Calculated properties

P-4m2 Ga2AsP(112) [zincblende (110)] on F-43m CdSe(110) by r2SCAN+rVV10 with HSE06 band edges => Ev(Ga2AsP) - Ev(CdSe) 0.924 eV, Ec(Ga2AsP) - Ec(CdSe) 1.29 eV